Computed values

Crystal, Symmetry, Case, Functional, Remark, Result, experiment
MnFe2Ni9, P4/mmm, biaxially strained by +1.5% in the (001) plane, MACE-MPA-0 (machine-learned potential), -, atomic volume 11.4 A^3/atom, -
Hf2CS2, I4/mmm, -, LDA, -, computed Eg 0.00 eV, -
Cd3Hg2Zn2Te7, R3m, +1.5% biaxial strain in the (0001) plane, Stillinger-Weber (force field), -, atomic volume 32.7 A^3/atom, -
AlBiFe2O6, R3, -, PBEsol, -, electron effective mass 1.66 mₑ, -
Ge6SiO8, P63mc, -, PBEsol, doubtful: it includes the strain energy of another functional's geometry, E_f -1.49 eV per atom, -
ordered HfTa0.5Nb0.5C2, C2/m, biaxially strained by -1% in the (001) plane, PET-OMat-S (machine-learned potential), -, strain energy per atom 4.442 meV per atom; average in-plane stress (tensile positive) -6.090 GPa, -
ordered PbZr0.5Ti0.5O3, Amm2, -, PBE, without LO-TO splitting, top zone-centre optical mode 778 cm-1, -
ordered MgSe0.4Te0.6, I-4m2, -, RPBE, doubtful, directional harmonic mean hole mass ⟨1/mh*⟩⁻¹ 0.520 mₑ, -
wurtzite lithium fluoride, -, -, PBEsol, -, lowest optical phonon frequency at Γ (imaginary shown as negative) 145.3 cm-1; average ε∞ 1.905; n∞ (orientational average) 1.380; refractive index difference ne − no 0.005, "LiF (Fm-3m): electronic permittivity = 1.9 (from n squared), refractive index = 1.3921 (at 589.3 nm, 294 K)"
V6GaSi, Pm-3, +3% biaxial strain in the (001) plane, PBE, -, D(E) averaged from about 0.2 eV below to about 0.2 eV above EF 1.520 states/eV per atom; highest spin moment of any atom 0.000 μB; average in-plane stress (tensile positive) 7.486 GPa, -
NbMoS4, P-6m2, +3% biaxial strain in the (0001) plane, r2SCAN+SOC, -, D(E) averaged from about 0.2 eV below to about 0.2 eV above EF 0.460 states/eV per atom, -
Mn3Co3Sn2, Amm2, -, r2SCAN, -, net magnetic moment μ 2.05 μB per atom, -
niobium disulphide, -, nanosheet, r2SCAN, -, D(E) averaged from about 0.2 eV below to about 0.2 eV above EF 0.939 states/eV per atom; mean in-plane stiffness (2D Young's modulus) 93.04 N/m, -
ordered Si0.125Ge0.875, P-43m, biaxially strained by -1.6% in the (111) plane, Tersoff (force field), -, atomic volume 21.7 A^3/atom, -
AlNbN2Br2, Pm, biaxially strained by +0.5% in the (100) plane, PBE+D3(BJ), -, longest N–neighbour distance in the first coordination sphere 1.993 Å; strain perpendicular to the (100) plane -0.199 %, -
MgCdGeSiO6, R3, -, PBE0@PBE, -, computed Eg 5.62 eV, -
PbGeS3, Cm, -, LDA, -, mean first-shell distance at the S site 2.406 Å, -
ordered AlSe0.5S0.5, P-6m2, -, PBE+D3(BJ), -, atomic volume 22.9 A^3/atom, -
ordered In0.8Ga0.2Bi, R3m, -, PET-MAD-S 1.6 (machine-learned potential), -, lowest optical phonon frequency at Γ (imaginary shown as negative) 20.74 cm-1, -
ordered Mg0.5Hg0.5S, R3m, uniaxially strained by -2.4% along [11-20], HSE06@PBE, -, computed Eg 1.72 eV, -
MoAg, Pm-3m, -, PBEsol, -, D(E) averaged from about 0.2 eV below to about 0.2 eV above EF 1.403 states/eV per atom, -
ordered W0.5Mo0.5, Cmmm, biaxially strained by +2% in the (001) plane, LDA, "doubtful: the k-mesh, or the interpolation on it, may be too coarse", D(E) averaged from about 0.2 eV below to about 0.2 eV above EF 0.540 states/eV per atom, -
ordered Cd0.375Zn0.625S0.625Se0.375, Cm, uniaxially strained by +0.8% along [010], PBE, -, directional harmonic mean hole mass ⟨1/mh*⟩⁻¹ 0.346 mₑ; strain energy per atom 0.189 meV per atom; tension-positive uniaxial stress 0.506 GPa, -
4H-zinc(II) sulfide, -, biaxially strained by -1.5% in the (0001) plane, PBE, -, computed Eg 2.07 eV, "unstrained ZnS (4H, P63mc): band gap = 3.85 eV"
MoIrSe4, P2/m, -, rVV10, -, ρ 7.689 g/cm³; average nearest-neighbor distance 2.558 Å; a-axis lattice constant 5.675 Å; length of lattice vector b 3.630 Å; lattice parameter c 6.332 Å; angle between the a and c axes of the conventional cell 90.03 degrees, -
Mg5ZnO6, C2/m, under +1.5% shear between [001] and [010], PBEsol, -, average nearest-neighbor distance 2.093 Å; minimum distance from O to its nearest neighbors 2.081 Å; longest O–neighbour distance in the first coordination sphere 2.155 Å, -
SnSi4C5, R3m, +1.5% biaxial strain in the (0001) plane, PBE, -, a-axis lattice constant 3.242 Å; lattice parameter c 39.28 Å; ρ 4.057 g/cm³; average nearest-neighbor distance 1.915 Å; minimum distance from C to its nearest neighbors 1.854 Å; longest C–neighbour distance in the first coordination sphere 2.078 Å, -
strontia, P4/nmm, -, HSE06, -, computed direct band gap 5.016 eV, "SrO (NaCl type, Fm-3m): smallest direct gap = 5.79 eV (single crystal, 2 K, direct gap at X point)"
Fe2CoNi5, Pmmm, -, PBEsol, -, net magnetic moment μ 1.29 μB per atom, -
PtSSe, P3m1, "P3m1 ordering, 60% unlike pairs", PBE+D3(BJ), -, a-axis lattice constant 3.675 Å; lattice parameter c 23.62 Å; ρ 9.197 g/cm³; average nearest-neighbor distance 2.454 Å, -
zirconium(IV) sulfide, -, "nanosheet, under an in-plane biaxial strain of -1%", LDA, -, strain energy per atom 2.404 meV per atom; avg. in-plane σ2D (tension > 0) -1.051 N/m, -
Si7Ge4Sn3, Cm, biaxially strained by +1.2% in the (010) plane, HSE06@PBE, -, computed direct band gap 0.830 eV, -